Computed values

When monoclinic gallium niobate [C2/m] is calculated with r²SCAN with independent particles and HSE06's gap, at long wavelengths, the static birefringence Δn (IPA) is 0.069 and the independent-particle refractive index in the long-wavelength limit is 2.01.
We ran HSE06+D3 on HfNI [Pmmn] and found that its E_f is -1.59 eV per atom.